Simulation summary

Crystal & Symmetry & Case & Theory & Remark & Substitution energy [eV] \\
\hline
W4S7Se & P3m1 & Cl substituting for S (site 7 of 7), 1 in 21 & r²SCAN+D3(BJ) & - & 1.65 \\
Ga$_{4}$PAs$_{2}$Sb & P3m1 & Se dopant on a P site, 1 in 4 & SCAN & doubtful: it includes the strain energy of another functional's geometry & 0.30 \\